According to DD-r2SCAN, the Ga-As pair (Ga(Si)–As(Si)) in quartz (silicon(IV) oxide) [P3₂21, trigonal] (minimum-energy configuration at every charge state) (remark: the pair may not be bound; not checked against measurements) has a lowest principal value of the elastic dipole (positive if it expands the crystal) (charge -2, Fermi level at the valence band top) of -1.5 eV, a middle principal value of the elastic dipole (positive if it expands the crystal) (charge -2, Fermi level at the valence band top) of 4.1 eV and a highest principal value of the elastic dipole (positive if it expands the crystal) (charge -2, Fermi level at the valence band top) of 15.8 eV.